{"compound": "Ag3Au2Zn4", "space_group": "C2/m", "method": "r²SCAN", "real permittivity ε′ at 633 nm": -16, "Im(ε) at 633 nm": 2.4}